{"formula": "monoclinic Rb₂PoS₃", "sg": "P2₁/c", "xc": "r2SCAN+rVV10", "energy of formation [eV/atom]": -0.85}
{"formula": "AlSbO4", "sg": "Pnc2", "xc": "r2SCAN", "mean Bader charge (Al) [e]": 2.60, "mean Bader charge (Sb) [e]": 3.13, "mean Bader charge (O) [e]": -1.43}
{"formula": "tetragonal YScIn₂", "sg": "P4/mmm", "xc": "r2SCAN", "resistivity times mean free path along worst axis [×10⁻¹⁶ Ω m²]": 20.7}
{"formula": "orthorhombic VB₄O₇", "sg": "Cmcm", "xc": "r2SCAN+U shifted to the HSE06 gap", "onset of direct absorption at 1 per μm [eV]": 3.83, "calculated onset above band gap [eV]": 0.10, "onset of direct absorption at 10 per μm [eV]": 8.11, "direct absorption at 589 nm [per μm]": 0.00, "efficiency of an ideal solar cell 0.5 μm thick by direct absorption [%]": 0.2}
{"formula": "orthorhombic NaHgCl₃", "sg": "Pnma", "xc": "r2SCAN+rVV10", "hole mass (along a) [m_e]": 1.4, "hole mass (along b) [m_e]": 3.7, "hole mass (along c) [m_e]": 16}
{"formula": "triclinic SrAg₂NpCl₈", "sg": "P1̄", "xc": "r2SCAN+U", "sizes of spin moments (with spin-orbit coupling, Np) [μB]": 2.74, "net spin moment (with spin-orbit coupling) [μB per formula unit]": 2.88}
{"formula": "monoclinic Ba₂Ru₃B₅", "sg": "C2", "xc": "r2SCAN", "interband ε2 (3 eV)": 12, "interband ε2 (5 eV)": 8.8}
{"formula": "saltonseaite (K₃NaMnCl₆)", "xc": "r2SCAN+U+rVV10", "mean electron mass [m_e]": 34.00}
{"formula": "orthorhombic Ba₃Sn₉Bi₂", "sg": "Immm", "xc": "r2SCAN", "width of hyperbolic range [eV]": 0.00, "mean interband ε2 from 800 to 2500 nm": 42}
{"formula": "tetragonal Ca₃La₅", "sg": "P4/mmm", "xc": "r2SCAN", "energy of formation [eV/atom]": 0.00}
{"formula": "trigonal Hf₄Al₂CN", "sg": "P3̄m1", "xc": "r2SCAN", "mean Bader basin volume (Hf) [Å³]": 14.3, "mean Bader basin volume (Al) [Å³]": 22.9, "mean Bader basin volume (C) [Å³]": 13.4, "mean Bader basin volume (N) [Å³]": 11.9}
{"formula": "Y3Rh2Sn", "sg": "P4/mmm", "xc": "r2SCAN", "volume [Å³/atom]": 22.2}